Calculated properties

Cu in Fm-3m, cubic, (100) cleavage through a layer of substitutional As on Cu sites, 3.92 As per nm² or 1 per 4 primitive cells of the plane, neutral cell, cut between atomic planes 1.79 Å apart by r2SCAN -> traction (at a rigid opening of 0.25 Å) 14.7 GPa, traction (at a rigid opening of 0.45 Å) 18.4 GPa, traction (at a rigid opening of 0.54 Å) 18.8 GPa, traction (at a rigid opening of 0.65 Å) 18.4 GPa, traction (at a rigid opening of 0.9 Å) 16.0 GPa, traction (at a rigid opening of 1.4 Å) 9.88 GPa